When fluorite-type SiO2 is calculated with WC, the ΔE (vs. P41212 phase) is 939.3 meV/atom.

When β-SnF2 (space group P212121) is calculated with r²SCAN (remark: doubtful: it includes the strain energy of another functional's geometry), the ΔE (vs. P41212 phase) is 0.09 meV/atom.